First-principles data

1. dipalladium silicide [P-62m], Ru$_{Si}$ defect, most favorable crystallographically distinct site: r2SCAN Ru Bader charge 0.07 e, atomic magnetic moment of ruthenium 1.78 μ_B, relaxation volume ΔV$_{rel}$ 10.8 Å3, minimum Ru-Pd distance 2.54 angstrom, minimum Ru-Si distance 2.55 angstrom
2. an Al vacancy near the interface of Al2O3 on Al0.25Ga0.75N(0001), 6.0 Å into the Al0.25Ga0.75N from interface 1, the Ga face, (0001), of Al0.25Ga0.75N against Al2O3, at a site bonded to 4 N: HSE06 (remark: one site in one model; the defect moves or rebonds away from this site) net magnetic moment (spin only) in charge state +2 1 μ_B, minimum N–N distance across the vacancy (q = +2) 1.43 angstrom, Hirshfeld spin moment of the N atom carrying the most spin, charge state +2 0.59 μ_B
3. BN [F-43m], Mg on B's site next to Mg on B's site, charge -1, spin 1/2, about C2v symmetry, nucleus: N with 4 B at 1.55 to 1.57 Å, 5.15 Å from the atom with the most spin, mean of 2 alike: HSE06 p contribution to the site's PAW-sphere spin magnetisation 0.009 electrons
4. monoclinic HfO2 [P21/c], Ta on Hf's site next to Zr on Hf's site, charge 0, spin 1/2, about C1 symmetry, nucleus: Hf with 7 O at 2.04 to 2.25 Å, 3.42 Å from the atom with the most spin: DD-PBE0 on HSE06 geometries (remark: hardly checked against measurements for such a metal; the isotropic part lacks core polarization) A$_{iso}$(¹⁷⁷Hf) 24.2 MHz, ¹⁷⁷Hf anisotropic hyperfine parameter b (A∥ = a + 2b) -0.49 MHz
5. otherwise bare amorphous Al$_{2}$O$_{3}$ slab carrying 9.9 adsorbed HBr per nm², 1.11 nm² surface cell: r²SCAN+rVV10 (remark: a rebuilt layer, which a real surface needn't reach; one patch of a glass that a learned potential made) q_Al from Bader analysis before modification, averaged over surface Al that will bond to 1 added Br 2.58 e, mean atoms-in-molecules (AIM) Bader charge after the modification for surface Al having 1 added Br in its coordination shell 2.57 e, mean d(Al–O) of intact back bonds, pre-modification, surface Al receiving 1 added Br 1.784 angstrom, ⟨d(Al–O)⟩ of the intact back bonds after modification for surface Al bonded to 1 of the added Br atoms 1.819 angstrom
6. amorphous gallium-zinc oxide (1:5 Ga:Zn), Zn atom (bonded to 3 O and 1 H; to 4 O without the defect; 1.80 Å from the defect) at an O vacancy with one H 2.3 Å away (charge -1; as H on metal; the missing O was bonded to 1 Ga and 3 Zn; the metals nearest to the vacant site are Zn at 1.3 Å, Ga at 1.5 Å, Zn at 2.0 Å, Zn at 2.4 Å and Zn at 3.5 Å): LAK on r²SCAN geometries (remark: such values missed their lab check; a learned potential made the glass; metals trap two of the electrons, and in HSE06 such forms are almost never as stable as charge +1) ⁶⁷Zn C_Q 50.4 MHz
7. tantalum(IV) carbide [Fm-3m], I$_{i}$ defect, most stable configuration, I on the site of a displaced C atom, 6 Ta and 12 C neighboring I, host C left off lattice positions, I from HI with H$_{2}$ evolution: RPBE on rescaled r²SCAN geometries (remark: not checked against measurements; the small cell strains the interstitial, raising its energy) energy of solution ΔE$_{sol}$ (ZPE not included) 14.07 eV, solution energy including r2SCAN zero-point energy 14.11 eV
8. the reaction CH3OH* → CH3O* + H* on Si/Ti-terminated C54-TiSi2(131) (axes a < b < c): RPBE//rev-vdW-DF2 (remark: not checked against measurements) reaction energy E$_{rxn}$, non-interacting separate adsorbates -0.70 eV
9. the reaction IrCl(CO)3* → IrCl(CO)2* + CO* on Si-terminated IrSi(011) (axes b < a < c) precovered with 7.6 Si per nm², 1.57 nm² cell: r²SCAN+rVV10//rev-vdW-DF2 (remark: the same calculation in rev-vdW-DF2 missed its lab check on clean surfaces' barriers; only an estimate, as no saddle converged) transition-state level on the energy profile, with the gas-phase reactant as zero -2.63 eV, ΔE$_{a}$,app (covered − clean), with gas-phase reference states 0.79 eV
10. cleavage of the N,N'-dimethylacetamidinate ligand from adsorbed AlH$_{2}$(Me-amd) on Al/Ru-terminated RuAl(110) (both fragments remaining adsorbed), Me-amd: N,N'-dimethylacetamidinate: rev-vdW-DF2 (remark: this method missed its lab check; only an estimate, as no saddle converged; further bonds break past the saddle) reaction barrier measured from the adsorbed reactant 1.58 eV, transition-state level on the energy profile, with the gas-phase reactant as zero -2.36 eV
11. glassy As$_{2}$Se$_{3}$, one CH4 molecule, at the bottleneck of one simulation cell, centered 2.14 Å from the nearest atom of the unperturbed glass, shortest guest–host contact H···As 2.55 Å: PBE0-D3(BJ) on r²SCAN+rVV10 geometries (remark: not checked against measurements; a learned potential made the glass; one of the path's saddles is unconfirmed, so the barrier may be too low; a lower path may be missing) E$_{a}$ for permeation (highest transition state on the easiest route through the glass vs. the free gas) 0.75 eV, energy barrier for diffusion along the easiest path through the glass (highest point minus lowest-energy site) 1.08 eV
12. N(CH$_{3}$)$_{4}$⁺-assisted Ge–Si cleavage by aqueous OH⁻ in the Ge(OH)$_{3}$-SiH$_{3}$ model of SiGe, associative route in 1 M pre-associated etchant with 3 extra explicit solvent waters: B3LYP-D4/C-PCM (remark: this method missed its lab check; ωB97M-V's barriers for Ge and SiGe are far above those from measured etch rates) Gibbs free energy increase at 25 °C between the two points that define the ωB97M-V barrier 101.4 kJ/mol